Simulation summary

At the rev-vdW-DF2 level, the surface reaction SiHBr3* → SiHBr2* + Br* over ZrSi2(021), Si-terminated, axes c < a < b (remark: the saddle is mainly another motion than the bond's breaking) shows a Si-Br distance in the transition state (breaking bond) of 2.29 Å, a magnitude of the transition state's imaginary frequency (rigid slab) of 61 cm-1, a net Bader charge on the adsorbate in the transition state of -0.19 e and a zero-point correction to the forward barrier of -0.02 eV.